Calculated properties

Crystal; Space group; System; Functional; Remark; Result
methylcyclopentadienyl (MeCp) adlayer on the (211) face of iridium; -; cell cross-section 1.82 nm^2; rev-vdW-DF2; a forced packing, past saturation; "work function at a coverage of 3.8 per nm² 3.85 eV; Bader net charge per adsorbed species (mean) at 3.8/nm² -0.20 e; work function at a coverage of 4.4 per nm² 4.12 eV; Bader net charge per adsorbed species (mean) at 4.4/nm² -0.22 e"
F at the Σ9 (114)[1-10] symmetric tilt grain boundary in bcc Mo; -; interstitial occupancy, solute areal density of 4.75×10¹⁴ cm⁻²; DFT (r2SCAN); -; "minimum F–Mo separation 2.14 Å; Bader partial charge on the F solute -0.81 e; change in grain boundary normal expansion with respect to the clean boundary 0.25 Å"
dissociative attachment process e + CrO2Cl2 → Cl⁻ + CrO2Cl in the gas phase; -; -; CCSD(T)//ωB97X-D3(BJ); "not checked against measurements; some of this molecule's thresholds have a large triples correction; spin-contaminated"; thermochemical reaction threshold ΔE(0 K) -0.09 eV
hydroxylated anatase TiO2(001), with 4.7 terminal OH per nm²; -; reaction O-H* + Ti(OiPr)4 → O-Ti(OiPr)3* + iPrOH (first ligand exchange), 1.28 nm² cell; r²SCAN+rVV10; -; interatomic distance of the newly created Ti-O bond in the reaction product 1.95 Å
ZnInGaO4 (IGZO); R3m; substitutional Na impurity at the Ga site, ordered structure, charge state -2, phonon-carrier scattering neglected, defect concentration 1×10²⁰ cm⁻³, directionally averaged; HSE06 (partly with r²SCAN force constants) + T-matrix and Boltzmann transport; "the same calculation in r2SCAN missed its lab check on dopants that give free carriers; the defect's scattering is probably a little low; the real, disordered material conducts heat much less well; probably a little high, from the phonon mesh"; "reduction in lattice thermal conductivity at room temperature 14 %; increase in inverse thermal conductivity at room temperature 6.3 m K/kW"
acid–base equilibrium [MoCl(H2O)5]²⁺ ⇌ H⁺ + [MoCl(OH)(H2O)4]⁺ in aqueous medium; -; -; ωB97M-V/C-PCM//B3LYP-D4 with no outer waters and a literature proton hydration energy; the same calculation in ωB97M-V/SMD missed its lab check; −log Ka at 25 °C -6.0
amorphous InGaZnO_x (In/Ga/Zn molar ratio 3/1/2); -; "In atom (bonded to 6 O; 3.46 Å from the defect) at an O vacancy holding one H (charge -1; as H on metal; the missing O was bonded to 3 In and 1 Zn; nearest metals Zn at 1.7 Å, In at 2.1 Å, In at 2.4 Å, In at 2.5 Å and In at 3.5 Å)"; HSE06 on r²SCAN geometries; "such values missed their lab check, which had only other elements; a learned potential made the glass; it may ionize in a larger cell; metals trap two of the electrons, and in HSE06 such forms are almost never as stable as charge +1"; quadrupole coupling constant C_Q of ¹¹⁵In 258 MHz
α-cristobalite SiO2(101) slab bearing 4.9 single silanols (≡Si-OH) per square nanometer of surface; -; "band of the Si-I stretch of I bonded to Si (mixed with the skeletal bend at SiH2 bonded to I and O; one mode per cell) at the reacting site after the step O-H* + SiH2I2 → O-SiH2I* + HI, supercell cross-section 1.6 nm²"; r²SCAN+rVV10; "such values missed their lab check in r2SCAN+rVV10; the product may have lower forms; less sure, as it couples to atoms that were held"; "harmonic vibrational wavenumber ν̃ 355 cm^-1; harmonic vibrational frequency upon H-to-D isotopic substitution 345 cm^-1"